Q: What does GGA-PBEsol give for a (11-20)-oriented surface of hexagonal MgBC (space group P-6m2) (4.3 Å slab)?
A: The density of electronic states g(E) within roughly 0.2 eV on either side of the Fermi level is 0.169 states/eV per atom.